Simulation summary

r2SCANh run on Sr₄TiTa₃O₁₂ [Im3̄m, cubic] finished: calculated energy gap = 0.00 eV
r2SCAN+U run on Sr₂AgCu₂V₃O₁₂ [Fddd, orthorhombic] finished: calculated energy gap = 1.12 eV
DFT-HSE06 run on Hg2Ga4GeSiP8 [Pm] finished: calculated energy gap = 1.93 eV
DD-r2SCANH with spin-orbit coupling run on Cd₈Te₇Se [F4̄3m, cubic] finished: calculated energy gap = 1.41 eV